formula & space group & functional & result \\
\hline
Mn5Ir & No. 38 & DFT (r2SCAN) & V/N 14.2 Å³ per atom \\
Y2MgSnO6 & No. 146 & r²SCAN + spin-orbit coupling & spin splitting ΔE_VB 0.00 meV; energy separation of the spin-split conduction bands 0.00 meV \\
F-Sm2Si2O7 & - & DFT (r2SCAN) & shortest Si–O bond length 1.61 Å; shortest Sm–O bond length 2.23 Å \\
Fr3PtO4 & No. 139 & hybrid DFT (HSE06) & magnitude of the largest Pt magnetic moment within atomic spheres 0.90 Bohr magnetons; magnitude of the largest O magnetic moment within atomic spheres 0.40 Bohr magnetons \\